Ti4NbN5 in I4/m (+1.5% biaxial strain in the (001) plane) was studied in DFT-r2SCAN, where its lattice constant a equals 6.862 Å, its lattice constant c equals 4.252 Å, its density equals 5.878 g/cm³, its mean distance to the nearest neighbour equals 2.126 Å, its shortest distance from Ti to its first shell of neighbours equals 2.126 Å and its longest distance from Ti to its first shell of neighbours equals 2.218 Å.